Simulation summary

crystal	functional	remark	solute segregation energy from the preferred site in bulk rhodium (negative for binding) [eV]
intergranular diffusion of W in fcc Rh along the (321)[-111] symmetric tilt CSL boundary (Σ7)	DFT (r2SCAN)	this method missed its lab check	-0.03